α-quartz SiO2 (space group P3221), C on O's site next to N on O's site, charge 0, spin 1/2, about C1 symmetry, nucleus: O with 2 Si at 1.61 to 1.62 Å, 2.75 Å from the atom with the most spin | DD-PBE0 on HSE06 geometries | isotropic hyperfine interaction with the oxygen-17 nucleus -5.74 MHz | ¹⁷O axial hyperfine parameter b with A∥ = a + 2b -3.27 MHz | C<sub>Q</sub>(¹⁷O) -5.12 MHz | N↑ − N↓ in the atom's Voronoi cell 0.018 electrons
low-density amorphous InGaZnO<sub>4</sub> (5.53 g/cm³), In atom (bonded to 5 O; to 6 O without the defect; 2.73 Å from the defect) at an O vacancy holding one H (charge +1; as H on metal; the missing O was bonded to 2 In and 1 Ga; nearest metals Ga at 2.0 Å, In at 2.1 Å, In at 2.7 Å, Ga at 3.0 Å and Zn at 3.3 Å) | r²SCAN (remark: such values missed their lab check, which had only other elements; a learned potential made the glass) | C_Q(¹¹⁵In) 233 MHz | electric field gradient asymmetry parameter 0.53
SiO<sub>2</sub>/Si<sub>0.75</sub>Ge<sub>0.25</sub>(001) strained to Si, O vacancy (charge 0; 0.3 Å into the Si0.75Ge0.25 from the interface; nearest its centre are Si at 1.4 Å, Si at 1.4 Å and O at 2.4 Å) in a stack | PBEsol on HSE06 geometries (remark: atoms' shifts narrowly missed their lab check; one small model of the interface; the alloy is an ordered stand-in) | change in initial-state Ge 2p binding energy caused by the defect at one atom 3.2 Å from its centre 0.06 eV | change in initial-state O 1s binding energy caused by the defect at one atom 3.3 Å from its centre 0.06 eV | change in initial-state Ge 2p binding energy caused by the defect at one atom 3.3 Å from its centre 0.03 eV | change in initial-state Si 2p binding energy caused by the defect at one atom 3.7 Å from its centre -0.05 eV | defect-induced initial-state Si 2p binding-energy shift averaged over 2 atoms 3.9 Å from the defect center -0.03 eV | change in initial-state Si 2p binding energy caused by the defect at one atom 4.0 Å from its centre 0.10 eV
gaseous P(vinyl), name: vinylphosphorus | ωB97M-V without VV10//ωB97X-D3(BJ) (remark: not checked against measurements) | electronic contribution to the mean static polarizability 7.15 Å³